Simulation summary

When ScMgPd [Cmcm] is calculated with DFT (r2SCAN) (remark: metallic, and in good metals electrons carry most of the heat), the bulk over shear modulus is 2.72, the longitudinal sound speed is 5.04 km/s, the transverse sound speed is 2.50 km/s, the mean sound speed is 2.81 km/s, the Debye temperature is 314 K and the minimum lattice thermal conductivity is 0.79 W/(m K).
When TaCuAu2 [P4/mmm] is calculated with DFT (r2SCAN) (remark: metallic, and in good metals electrons carry most of the heat), the bulk over shear modulus is 3.41, the longitudinal sound speed is 3.90 km/s, the transverse sound speed is 1.79 km/s, the mean sound speed is 2.02 km/s, the Debye temperature is 239 K and the minimum lattice thermal conductivity is 0.66 W/(m K).
We ran r2SCAN+rVV10 on C8H20N2O4 [P-1, no. 2] and found that its bulk over shear modulus is 2.60, its longitudinal sound speed is 4.14 km/s, its transverse sound speed is 2.09 km/s, its mean sound speed is 2.34 km/s, its Debye temperature is 349 K and its minimum lattice thermal conductivity is 1.2 W/(m K).
When Cu3Zn2Al [Cmmm] is calculated with DFT (r2SCAN) (remark: metallic, and in good metals electrons carry most of the heat), the bulk over shear modulus is 2.89, the longitudinal sound speed is 5.09 km/s, the transverse sound speed is 2.48 km/s, the mean sound speed is 2.79 km/s, the Debye temperature is 357 K and the minimum lattice thermal conductivity is 1.0 W/(m K).
When ordered W0.2Mo0.8Rh [P4/mmm, no. 123] is calculated with DFT (r2SCAN) (remark: metallic, and in good metals electrons carry most of the heat), the bulk over shear modulus is 1.86, the longitudinal sound speed is 6.40 km/s, the transverse sound speed is 3.59 km/s, the mean sound speed is 3.99 km/s, the Debye temperature is 487 K and the minimum lattice thermal conductivity is 1.3 W/(m K).
When Ba2ScMg2Bi4 [C2/m, no. 12] is calculated with r2SCAN+rVV10 (remark: metallic, and in good metals electrons carry most of the heat), the bulk over shear modulus is 1.81, the longitudinal sound speed is 3.11 km/s, the transverse sound speed is 1.76 km/s, the mean sound speed is 1.95 km/s, the Debye temperature is 182 K and the minimum lattice thermal conductivity is 0.36 W/(m K).
When C7H13EuN2O12 [P-1, no. 2] is calculated with r2SCAN+rVV10, the bulk over shear modulus is 2.97, the longitudinal sound speed is 4.38 km/s, the transverse sound speed is 2.11 km/s, the mean sound speed is 2.38 km/s, the Debye temperature is 340 K and the minimum lattice thermal conductivity is 1.1 W/(m K).
We ran DFT (r2SCAN) on Sr2Au3Zn4Ga [P-4m2, no. 115] (remark: metallic, and in good metals electrons carry most of the heat) and found that its bulk over shear modulus is 4.41, its longitudinal sound speed is 3.23 km/s, its transverse sound speed is 1.35 km/s, its mean sound speed is 1.52 km/s, its Debye temperature is 164 K and its minimum lattice thermal conductivity is 0.43 W/(m K).
We ran r2SCAN+U on MnHP2O7 [P21/c, no. 14] and found that its bulk over shear modulus is 1.07, its longitudinal sound speed is 5.35 km/s, its transverse sound speed is 3.45 km/s, its mean sound speed is 3.79 km/s, its Debye temperature is 504 K and its minimum lattice thermal conductivity is 1.4 W/(m K).
When Ba5Pb3 [I4/mcm] is calculated with DFT (r2SCAN) (remark: metallic, and in good metals electrons carry most of the heat), the bulk over shear modulus is 1.55, the longitudinal sound speed is 2.56 km/s, the transverse sound speed is 1.51 km/s, the mean sound speed is 1.67 km/s, the Debye temperature is 139 K and the minimum lattice thermal conductivity is 0.24 W/(m K).
When wurtzite SiC is calculated with DFT (r2SCAN), the bulk over shear modulus is 1.13, the longitudinal sound speed is 12.4 km/s, the transverse sound speed is 7.90 km/s, the mean sound speed is 8.69 km/s, the Debye temperature is 1187 K and the minimum lattice thermal conductivity is 3.3 W/(m K). Experimentally, SiC (3C, F-43m) has a Debye temperature of 1200 K (300 K). Experimentally, SiC (phase not stated) has a longitudinal speed of sound of 12099 m/s (ceramic) and a transverse speed of sound of 7640 m/s (ceramic, density 3.1 g/cm3, acoustic microscopy pulse echo).
We ran r2SCAN+U on SrCo2(PO4)2 [P-1, no. 2] and found that its bulk over shear modulus is 2.12, its longitudinal sound speed is 5.77 km/s, its transverse sound speed is 3.10 km/s, its mean sound speed is 3.46 km/s, its Debye temperature is 452 K and its minimum lattice thermal conductivity is 1.3 W/(m K).